Formula	Symmetry	Case	Method	Remark	Result
Br in place of one N atom 4.3 Å below the TiN(100) surface	-	-	r²SCAN+rVV10 on rescaled rev-vdW-DF2 geometries	the same calculation in rev-vdW-DF2 missed its lab check on pure metals	substitution energy (Br taken from gaseous HBr minus ½ H2, N returned to gaseous NH3 minus 3/2 H2) 6.76 eV
O in place of one N atom in the top plane of the N-terminated ε-TaN(10-11) surface	-	-	BEEF-vdW on rescaled rev-vdW-DF2 geometries	the same calculation in rev-vdW-DF2 missed its lab check on pure metals	substitution energy (O taken from gaseous H2O minus H2, N returned to gaseous NH3 minus 3/2 H2) -0.80 eV; segregation energy (from the like site 4.8 Å deep, negative if this site is favored) -1.33 eV
amorphous indium gallium zinc oxide with an atomic ratio of In:Ga:Zn = 3:1:2	-	In atom (bonded to 6 O; 3.06 Å from the defect) at interstitial H (charge +1; as a hydroxyl; nearest metals In at 2.6 Å, In at 2.6 Å, In at 2.7 Å, Ga at 2.8 Å and Ga at 2.9 Å)	r2SCAN	not checked against measurements; a learned potential made the glass; without the cell's charged background, about 0.2 eV higher per unit of positive charge; with the core hole its sign may differ	initial-state In 1s binding-energy shift (relative to its element's mean in the defect-free film) 0.14 eV; initial-state In 1s binding-energy shift (relative to the same atom without the defect) 0.12 eV
amorphous indium gallium zinc oxide with an atomic ratio of In:Ga:Zn = 5:1:3	-	In atom (with a share of the trapped electrons; neighbours O at 2.10, 2.17, 2.18, 2.41 and 2.41 Å; nearest metal In at 3.04 Å; 2.58 Å from the defect) at an O vacancy holding one H (charge -1; as H on metal; the missing O was bonded to 3 In and 1 Zn; nearest metals In at 1.7 Å, Zn at 2.1 Å, In at 2.5 Å, In at 2.6 Å and In at 3.4 Å)	LAK ΔSCF on r²SCAN geometries	not checked against measurements; a learned potential made the glass; it may ionize in a larger cell; metals trap two of the electrons, and in HSE06 such forms are almost never as stable as charge +1; without the cell's charged background, about 0.2 eV higher per unit of positive charge	core-level In 3d binding-energy shift (relative to its element's mean in the defect-free film) -0.70 eV
amorphous In-Zn oxide (In:Zn = 1:5)	-	Zn atom (with a share of the trapped electrons; neighbours O at 1.92, 1.94 and 1.98 Å; nearest metal Zn at 2.69 Å; 2.18 Å from the defect) at an O vacancy (charge 0; the missing O was bonded to 3 In and 2 Zn; nearest metals In at 1.5 Å, Zn at 2.2 Å, Zn at 2.3 Å, In at 2.6 Å and In at 2.6 Å)	r²SCAN ΔSCF	not checked against measurements; a learned potential made the glass	core-level Zn 2p binding-energy shift (relative to its element's mean in the defect-free film) -0.27 eV
c-Si	-	Al at a substitutional site, charge state -1, free-carrier scattering neglected	HSE06 (partly with r²SCAN force constants) + T-matrix and Boltzmann transport	the same calculation in r2SCAN missed its lab check on dopants that give free carriers	threshold defect concentration (lowering the lattice thermal conductivity at 300 K by 10%) 4.4e+19 cm⁻³; threshold defect concentration (lowering the lattice thermal conductivity at 300 K by 50%) 1e+21 cm⁻³
gaseous Ga(SiH3)	-	name: (silyl)gallium	ωB97M-V without VV10//ωB97X-D3(BJ)	not checked against measurements	mean static electronic polarizability 11.4 Å³
gaseous BCl2(OSiH3)	-	name: dichloro(siloxy)borane	B2GP-PLYP-D3(BJ)//ωB97X-D3(BJ)	not checked against measurements; the ion is at best metastable	adiabatic electron affinity -0.07 eV; anion vertical detachment energy 1.64 eV
dipolar dissociation (DD) channel e⁻ + TaCl4(NSi2H6) → Cl⁻ + [TaCl3(NSi2H6)]⁺ + e⁻ (gas phase)	-	-	PBE0-D3(BJ)//ωB97X-D3(BJ)	not checked against measurements	thermochemical threshold energy at 0 K 6.73 eV
HfPdGa	P-62c, No. 190	at the r2SCAN equilibrium geometry	LAK + Boltzmann transport with a constant mean free path	the same calculation in r2SCAN missed its lab check; so anisotropic that a polycrystal's value can lie far from the mean	ordinary weak-field Hall coefficient at 295 K (negative if electron-like) (field along a) -1.51 ×10⁻¹⁰ m³/C; ordinary weak-field Hall coefficient at 295 K (negative if electron-like) (field along c) -16.5 ×10⁻¹⁰ m³/C; ordinary weak-field Hall coefficient at 295 K (negative if electron-like) (averaged over directions) -6.50 ×10⁻¹⁰ m³/C
interstitial N at the RuAl(110)/Ta-terminated WC-type TaN(0001) interface	-	areal solute density 1/1.51 nm⁻², commensurate 6:10 surface cells, θ = 24.7°, ε(TaN) = 1.6%, -0.5%	PBEsol	the same calculation in r2SCAN missed its lab check; an idealized interface, with no sites tried inside the TaN; the conductor would break within itself first	Rice-Wang change in the work of separation per solute atom (negative if embrittling) (solute on the TaN fracture surface) -1.56 eV
O vacancy in the vicinity of the a-InGaZn4O7/a-Al2O3 interface	-	a-InGaZn4O7 side, 1.0 Å from interface 1, local coordination 1 Al + 2 Ga + 1 Zn	r2SCAN	one site in one model; shallow levels aren't counted; a lower structure may be missing	stable charge across the gap of amorphous InGaZn4O7 2 e